DFT results

Task: estimate the PBE result for aluminum niobate (I-4m2).
Answer: harmonic average of the effective mass of holes over crystal directions 2.554 m_e

Task: estimate the LDA result for HfSnS4 (P-3m1) (at 0.5 GPa).
Answer: harmonic average of the effective mass of holes over crystal directions 0.625 m_e